Computed values

[CAM-B3LYP] Mg6TiO8 [#225], ε_[001] = +1%, uniaxial: lowest optical phonon at the zone centre (negative if imaginary) = 185.0 cm⁻¹